Computed values

Compound; Theory; Remark; E_ads (vs. isolated atom, negative = bound) [eV]
single Mo adatom on the Ru(0001) surface whose outermost layer is one-quarter Pt; r2SCAN+rVV10; "this method missed its lab check on metal adatoms; the added element's arrangement is assumed"; -4.927
single Ru adatom on the Cu(100) surface whose outermost layer is one-quarter Mo; r2SCAN+rVV10; "this method missed its lab check on metal adatoms; the added element's arrangement is assumed"; -5.310
isolated W adatom on W(110); DFT-PBEsol; the same calculation in r2SCAN+rVV10 missed its lab check on metal adatoms; -7.724
isolated Co adatom on Mo(110) with 0.25 ML of Co substituted into the surface layer; DFT-PBEsol; "the same calculation in r2SCAN+rVV10 missed its lab check on metal adatoms; the added element's arrangement is assumed"; -5.347